Computed values

Q: What does DFT (r2SCAN) give for an O atom (bonded to 1 In, 1 Ga and 1 Zn; 2.58 Å from the defect) at an O vacancy holding one H (charge +1; as H on metal; the missing O was bonded to 2 In and 2 Zn; nearest metals Zn at 1.8 Å, Zn at 1.8 Å, In at 2.6 Å, In at 2.7 Å and Ga at 2.8 Å) in amorphous InGaZnO4 quenched at 270 K/ps (remark: such values missed their lab check; a learned potential made the glass; the sign means little, as η is near 1)?
A: The electric quadrupole coupling constant C_Q of the O-17 nucleus is 5.35 MHz and the EFG asymmetry parameter η is 0.92.